First-principles data

monoclinic Cd2 Se1 Te1 (space group Cm, #8), (001)-plane biaxial strain: -2% by PBEsol -> strain energy 6.634 meV per atom, average in-plane normal stress (+ tensile, − compressive) -1.605 GPa
monoclinic Al1 Ga2 N3 (space group Cc, #9), [100] axis strained uniaxially by -1% by PET-OMat-S (machine-learned potential) -> strain energy 1.041 meV per atom, tension-positive uniaxial stress -2.921 GPa